Calculated properties

formula, space group, theory, result
tetragonal AlSnSe2, "I4/mcm, tetragonal", r2SCAN+rVV10, spectral position of the reflectivity minimum 560 nm; R at the reflectance dip 25 %
tetragonal Fe2PdPt, "P4/mmm, tetragonal", DFT-r2SCAN, abs(m_spin) on Fe (SOC) 3.28 μB; abs(m_spin) on Pd (SOC) 0.38 μB; abs(m_spin) on Pt (SOC) 0.43 μB; net spin moment with SOC 7.08 μB per formula unit
monoclinic Tl2ThPuSe4, "P2/m, monoclinic", r2SCAN+rVV10, abs(m_spin) on Pu (SOC) 5.00 μB
D03 YMg3, -, DFT-r2SCAN, absorptive part of the interband relative permittivity at 3 eV 13; absorptive part of the interband relative permittivity at 5 eV 3.9
orthorhombic BaZnGa2Sn, "Imm2, orthorhombic", DFT-r2SCAN, ΔE_f -0.5 eV per atom
ScHfZnGa, F-43m, DFT-r2SCAN, C_abs/V of a small sphere in water (400–700 nm) 14 μm²/μm³; C_abs/V of a small sphere in water (700–1350 nm) 3.8 μm²/μm³
KVOF3, C2/m, r2SCAN+U, volume per atom 15 Å³ per atom
tetragonal La2Zn4Al3Ge, "P-4m2, tetragonal", DFT-r2SCAN, D(E_F) 0.29 per eV per atom